Simulation summary

formula, symmetry, functional, remark, result
CaMgAg4, "P6/mmm, hexagonal", r²SCAN, -, plasma frequency 6.93 eV; rms Fermi velocity 10.4 ×10⁵ m/s; resistivity times mean free path 10.9 ×10⁻¹⁶ Ω m²; lowest plasma frequency 5.54 eV; highest plasma frequency 7.53 eV; resistivity times mean free path along best axis 9.18 ×10⁻¹⁶ Ω m²
Hf2N, Pnnm, r²SCAN, "metallic, and in good metals electrons carry most of the heat", electronic thermal conductivity by Wiedemann Franz at 300 K 26 W/(m K); bulk over shear modulus 1.68; longitudinal sound speed 5.17 km/s; transverse sound speed 2.98 km/s; mean sound speed 3.31 km/s; Debye temperature 397 K; minimum lattice thermal conductivity 1.0 W/(m K)
Sr3Pd4Ga2, "C2/m, monoclinic", r²SCAN, -, absorption of a small sphere in water (400 to 700 nm) 31 μm²/μm³; absorption of a small sphere in water (700 to 1350 nm) 5.3 μm²/μm³
Tl2CuMnBr5, "Cmc21, orthorhombic", r2SCAN+U+rVV10, -, "band centre from the valence band top (filled shells, Mn 3d) -4.80 eV; electrons per atom (filled shells, Br 4p) 5.5; band centre from the valence band top (filled shells, Br 4p) -3.52 eV"